First-principles data

formula & symmetry & functional & E_f [eV per atom] \\
\hline
CdSe₄SiTl₂ & I4̄2m & PET-OMat-S (machine-learned potential) & -0.51 \\
TaAu₂ intermetallic & I4/mmm & optB88-vdW & -0.01 \\
BiO₂PPd₂Sc₂ & P4mm & PBEsol & -1.72 \\
In4PAs2Sb & P-4m2 & HSE06 & -0.30 \\
WTaNbAl9 & Fmm2 & HSE06 & -0.35 \\
INaO₆Ra₂ & Fm3̄m & TM & -1.99 \\
TaZr2W2Mo & Amm2 & PET-OMAD-S (machine-learned potential) & 0.07 \\
Mg5Se3Te2 & Imm2 & PBEsol & -1.05 \\